[r2SCAN+rVV10] monoclinic ZrTiTe4 in P2/m, Ga substituting for Ti (GaTi), substitution level 1/4: ΔE_sub = 2.54 eV
[r2SCAN] tetragonal BaMg2AuZn in I4mm, (100) facet, 9.0 Å thick layer: surface energy γ = 0.70 J/m²
[vdW-DF-C09] Zr8C5N in Immm (remark: doubtful: it includes the strain energy of another functional's geometry): Zr4N3–Zr4C3 mixing energy (Cmmm endmembers as reference) = -11.12 meV/atom
[HSE12s] D019 Ti3In in P63/mmc: N(E) within ~0.4 eV of EF = 0.766 states/eV per atom
[r2SCAN+rVV10] C2NH8Br in P21/m, Cl substituting for Br, 1 in 4: calculated width of the largest electronic gap close to EF = 5.584 eV, calculated E_gap (HOMO-LUMO) = 5.584 eV
[HSE06] rhombohedral InBiTe2 in R3m, Hg substituting for In (HgIn), substitution level 1/7: ΔE_sub = 0.60 eV
[HSE03] trigonal PdAl6Ge2 in P31m, neutral Pd-on-Al antisite defect (PdAl) (11-fold site), calculated in a cell of 27 atoms: N(E) within ~0.4 eV of EF = 0.236 states/eV per atom
[HSEsol] monoclinic CuNiZn2Si in P2/m (remark: doubtful): N(E) within ~0.4 eV of EF = 0.189 states/eV per atom
[HSE06] Sc4TiIn5 in P4/mmm (remark: doubtful: it includes the strain energy of another functional's geometry): formation energy = -0.48 eV atom⁻¹
[r2SCAN] La5Ga4Al in P4/mmm, neutral Ga vacancy (site 1 of 2), 40-atom cell, from the pure elements: formation energy E_f = 1.34 eV
[GAM] tetragonal LaCu2BiO2Te2 in P4mm: calculated E_gap (HOMO-LUMO) = 0.140 eV
[r2SCAN] InSiS3, 2D form: E_vac − E_VBM = 6.59 eV
[r2SCAN] tetragonal Hf2FePtSb2 in I-42d, (110) facet, 10.9 Å thick layer: electron affinity χ = 4.02 eV
[HSE06] NiSi in Pmmn, C substituting for Si, 1 in 16: ΔE_sub = 4.12 eV
[PBEsol] trigonal CsNa2Li3Bi2 in P3m1: calculated density = 4.041 g/cm³, average nearest-neighbor distance = 3.033 angstrom, unit-cell parameter a = 5.108 angstrom, c lattice constant = 11.23 angstrom, average distance from Na to its 6 nearest neighbors = 3.164 angstrom, average distance from Li to its 6 nearest neighbors = 3.062 angstrom
[r2SCAN] monoclinic Pb4Cd2Se3Te3 in Cm, neutral Pb-site vacancy (VPb) (site 2 of 4), 36-atom host supercell, chemical potentials taken from the elemental phases: formation energy E_f = 1.68 eV
[r2SCAN] monoclinic In3GaAl4Sb8 in Pm, neutral interstitial O atom (O(i)), calculated in a cell of 32 atoms: largest displacement magnitude among host-lattice atoms = 0.503 angstrom
[r2SCAN] monoclinic MgVO2 in C2/m, neutral interstitial Li atom (Li(i)), 32-atom host supercell, chemical potentials taken from the elemental phases: formation energy E_f = 5.28 eV
[HSE06] tetragonal Sc2Pt4AlSi3 in P-4m2, Ge substituting for Si (GeSi) (8-fold site), substitution level 1/12: ΔE_sub = 0.43 eV
[PET-MAD-S 1.6 (machine-learned potential)] CdZnS2 in Cm, (010) surface, 7.9 Å film: surface energy γ = 0.46 J/m²
[BLYP] tetragonal HfTiIr2Ni4Ge4 in I4mm (remark: doubtful: it includes the strain energy of another functional's geometry): TiIrNi2Ge2–HfIrNi2Ge2 mixing energy (P4mm endmembers as reference) = 2.120 meV/atom
[rev-vdW-DF2] tetragonal VW in P4/nmm, (110) facet, 8.7 Å thick layer: N(E) within ~0.2 eV of EF = 0.964 states/eV per atom
[HSE06] tetragonal LaPdZnGa2 in I-4m2, (100) facet, 6.5 Å thick layer: WF = 3.61 eV
[HSE06] tetragonal SrPdAgSi2 in I-4m2, (100) facet, 4.3 Å thick layer (remark: doubtful: it includes the strain energy of another functional's geometry): surface energy γ = 0.90 J/m²